Simulation summary

ordered Mg₀.₂Zn₀.₈Te (space group P3m1) was studied in HSE06, where its calculated E_g^dir equals 2.27 eV.

Within DD-RSH-CAM with spin-orbit coupling, orthorhombic perovskite HfCdO₃ is found to have a calculated energy by which the lowest direct gap exceeds the band gap with the DD-RSH-CAM functional of 0.00 eV.

Within r2SCAN, Fe53Ni (space group R32) is found to have a formation enthalpy of 0.1 eV/atom.

Within r2SCAN for the defects, against the other code's G0W0 band edges, Ti₁₁Ba₂O₂₄ (space group P1) is found to have a p-type Fermi-level pinning energy relative to the G₀W₀ valence band maximum of 2.66 eV and an n-type doping limit below the G0W0 CBM of 0.22 eV.